Simulation summary

PBEsol run on CsHSe (space group P-1), neutral Cs vacancy, 36-atom cell finished: mean radial shift ⟨Δr⟩ of the defect's first neighbours (negative if inward) = -0.068 angstrom, maximum host-atom displacement Δr_max = 0.780 angstrom
r2SCAN run on Ga₈N₃P₃Sb₂ (space group Pm), point defect Ga(Sb)⁰ (site 1 of 2), 32-atom supercell finished: mean radial shift ⟨Δr⟩ of the defect's first neighbours (negative if inward) = -0.126 angstrom, maximum host-atom displacement Δr_max = 0.192 angstrom
r2SCAN run on Cr₅KSe₈ (space group C2/m), point defect V(Cr)⁰ (site 3 of 3), 28-atom supercell finished: mean radial shift ⟨Δr⟩ of the defect's first neighbours (negative if inward) = 0.078 angstrom, maximum host-atom displacement Δr_max = 0.434 angstrom
HSE06 run on CdAg₃KC₆N₆ (space group P312), point defect V(C)⁰, 34-atom supercell finished: mean radial shift ⟨Δr⟩ of the defect's first neighbours (negative if inward) = -0.284 angstrom, maximum host-atom displacement Δr_max = 0.914 angstrom
r2SCAN run on ZnSc₆GeN₈ (space group P4̄2m), point defect Zn(Sc)⁰ (site 3 of 3), 32-atom supercell finished: mean radial shift ⟨Δr⟩ of the defect's first neighbours (negative if inward) = -0.036 angstrom, maximum host-atom displacement Δr_max = 0.048 angstrom
r²SCAN+rVV10 run on Mo₃NbSSe₇ (space group P3m1), point defect V(Mo)⁰ (site 2 of 3), 36-atom supercell finished: mean radial shift ⟨Δr⟩ of the defect's first neighbours (negative if inward) = 0.100 angstrom, maximum host-atom displacement Δr_max = 0.262 angstrom
r2SCAN run on K2PtCl6-type rubidium hexachlorozirconate, point defect V(Zr)⁰, 36-atom supercell finished: mean radial shift ⟨Δr⟩ of the defect's first neighbours (negative if inward) = -0.091 angstrom, maximum host-atom displacement Δr_max = 0.108 angstrom
r2SCAN run on PdCo₈ (space group I4/mmm), point defect V(Co)⁰ (next to 11 Co and 1 Pd), 27-atom supercell finished: mean radial shift ⟨Δr⟩ of the defect's first neighbours (negative if inward) = -0.003 angstrom, maximum host-atom displacement Δr_max = 0.118 angstrom